Computed values

Calculations on ordered Ge0.5Si0.5O2 (P1) (ordered C2 structure with 25% unlike-atom pairs) with PET-OMat-S (machine-learned potential) yield an energy relative to the P21 order of -20.34 meV/atom.